Calculated properties

Crystal & Symmetry & Method & Remark & Formation energy referenced to the R3m phases of WSTe and WSeTe [meV per atom] \\
\hline
W2SeSTe2 & Pm & DFT (LDA) & doubtful: it includes the strain energy of another functional's geometry & -2.851 \\
W4Se3STe4 & Pm & hybrid DFT (HSE06) & doubtful: it includes the strain energy of another functional's geometry & -0.671 \\